{"compound": "Ru1 Si1", "space_group": "Pm-3m, no. 221", "system": "Br at a vacancy trap on the Si sublattice, Br coordinated by 8 Ru and 6 Si", "method": "r²SCAN+rVV10 on rescaled r²SCAN geometries", "remark": "not checked against measurements; the small cell strains the interstitial, raising its energy", "binding energy Eb between the vacancy and the Br interstitial (zero-point vibrations omitted, positive if binding is favourable) [eV]": 6.05, "trapping energy of interstitial bromine at the vacancy (positive if trapping is favourable, including r2SCAN zero-point energy) [eV]": 6.06}